First-principles data

Crystal & Space group & Method & Result \\
\hline
RuSbP & P2$_1$/c & r2SCAN meta-GGA & minimum Ru–P interatomic distance 2.29 Å; minimum Sb–P interatomic distance 2.63 Å \\
Rb$_2$Pa$_2$S$_5$ & Cmce & r²SCAN+rVV10 & minimum Pa–S interatomic distance 2.72 Å; minimum Rb–S interatomic distance 3.31 Å \\